Calculated properties

C5H5ClIN [P21/m, No. 11], uniaxially strained by -2.25% along [001]
functional: r2SCAN+D3(BJ)
hole effective mass (harmonic mean over directions): 3.373 m_e

C7H5NS5 [P-1, No. 2], -1.5% uniaxial deformation along [100], cell otherwise fixed
functional: rVV10
hole effective mass (harmonic mean over directions): 1.272 m_e

Cd2Si2Sb3P [C2, No. 5]
functional: GGA-PBEsol
hole effective mass (harmonic mean over directions): 0.089 m_e

HfGeO4 [I-4m2, No. 119]
functional: GGA-PBEsol
remark: doubtful
hole effective mass (harmonic mean over directions): 3.762 m_e

YIn2AlN4 [C2/m]
functional: GGA-PBEsol
hole effective mass (harmonic mean over directions): 0.446 m_e

wolframite InTaO4 [P2/c]
functional: vdW-DF2
hole effective mass (harmonic mean over directions): 2.048 m_e

K2BaMnV2O8 [P-3m1, No. 164]
functional: EV93
remark: doubtful
hole effective mass (harmonic mean over directions): 8.403 m_e

Mg3Cd2Zn3O8 (magnesium cadmium zinc oxide) [Cm, No. 8], at 6 GPa
functional: r²SCAN
hole effective mass (harmonic mean over directions): 1.107 m_e

MgZn5S4Se2 [P3m1, No. 156], at 1 GPa
functional: AK13
hole effective mass (harmonic mean over directions): 0.604 m_e

SrZrO3 [Cmcm], at 5 GPa
functional: GGA-PBEsol
remark: doubtful
hole effective mass (harmonic mean over directions): 1.798 m_e

wadsleyite (Mg2SiO4), +3.6% isotropic strain within the (001) plane
functional: r²SCAN
remark: doubtful: two programs disagree under PBEsol
hole effective mass (harmonic mean over directions): 2.273 m_e

Zn7S3Se4 [Imm2, No. 44], -0.5% isotropic strain within the (001) plane
functional: r²SCAN
hole effective mass (harmonic mean over directions): 0.367 m_e
elastic strain energy: 0.326 meV/atom
average in-plane stress (tensile positive): -0.441 GPa

Sn3As4 [P-43m], at 2 GPa
functional: r²SCAN
hole effective mass (harmonic mean over directions): 0.362 m_e

Ag3NO3Se [R3c], +0.5% uniaxial strain along [1-100]
functional: GGA-PBEsol
remark: doubtful
hole effective mass (harmonic mean over directions): 1.380 m_e

C9H9ClO3 [P21, No. 4], at 0.5 GPa
functional: DFT-LDA
hole effective mass (harmonic mean over directions): 2.403 m_e

Cs2NaScCl6 double perovskite [Fm-3m], -2% biaxial strain in the (001) plane
functional: GGA-PBEsol
remark: doubtful
hole effective mass (harmonic mean over directions): 1.536 m_e

Sn3Cd2S5 (tin cadmium sulfide) [R3m, No. 160]
functional: rev-vdW-DF2
hole effective mass (harmonic mean over directions): 0.632 m_e

RbHg2ScTe4 (rubidium mercury scandium telluride) [I222, No. 23], +1.5% [010]/[100] shear strain
functional: GGA-PBEsol
hole effective mass (harmonic mean over directions): 1.148 m_e
elastic strain energy: 0.319 meV/atom
shear stress: 0.185 GPa

Ca2HgO3 (calcium mercury oxide) [P-3m1, No. 164]
functional: DFT-LDA
remark: doubtful
hole effective mass (harmonic mean over directions): 0.759 m_e

Zn3SSeTe [Imm2, No. 44], uniaxially strained by -1.5% along [010]
functional: GGA-PBEsol
hole effective mass (harmonic mean over directions): 0.228 m_e
elastic strain energy: 1.412 meV/atom
uniaxial stress σ (positive in tension): -1.221 GPa

CuCAsS [R3m, No. 160]
functional: GGA-PBEsol
hole effective mass (harmonic mean over directions): 0.548 m_e

SrPbLa2CoTe2O12 [R3, No. 146], lattice parameters set to BaSrLa2CoTe2O12 values
functional: HSE
hole effective mass (harmonic mean over directions): 4.588 m_e
max. atomic spin moment ms: 2.716 μ_B

Ca2TiO3F2 [P4/nmm, No. 129]
functional: GGA-PBEsol
hole effective mass (harmonic mean over directions): 1.408 m_e

Ba4SnGe3O12 [P1, No. 1], +2% biaxial strain parallel to (001), zero out-of-plane strain
functional: GGA-PBEsol
hole effective mass (harmonic mean over directions): 3.053 m_e
average in-plane stress (tensile positive): 2.498 GPa